Simulation summary

V$_6$Ti$_2$Zr (C2/m) by r2SCAN (remark: doubtful: the cell may not be fully relaxed) => density of states within about 0.2 eV of the Fermi energy 1.465 states/eV per atom
HfCe$_2$O$_6$ (P$\bar{3}$m1), -1% [0001] uniaxial strain by PBEsol (remark: doubtful: the result may have an error that comes from the set-up or the analysis) => m$_e$* 4.79 m_0
MoNbSi$_2$C$_4$ (P3m1), P3m1 site ordering, fraction of unlike pairs = 40% by PBEsol => density of states within about 0.4 eV of the Fermi energy 0.462 states/eV per atom
RuPt2AgCu4 (R-3m), +1% biaxial strain in the (11-20) plane by PBEsol+DMFT => long-time d-shell moment in the paramagnet (maximum over sites) 0.817 Bohr magnetons, largest instantaneous d-shell moment m$_{inst}$ 1.684 Bohr magnetons, quasi-particle mass in units of the bare band mass 1.424
Ta$_5$CN$_4$ (R$\bar{3}$m), under 1.5 GPa by r2SCAN => cell volume per atom 10.7 Å3/atom
C$_{14}$H$_4$Br$_{10}$ (P$\bar{1}$), under 2 GPa by r2SCAN+D3(BJ) => m$_e$* 0.64 m_0
SnNiLa (P$\bar{6}$2m) by vdW-DF2 => formation energy -0.57 eV atom⁻¹
Ag$_3$Cs$_2$I$_2$Br$_3$ (C2/m) by SevenNet-0 (machine-learned potential) => formation energy -1.00 eV atom⁻¹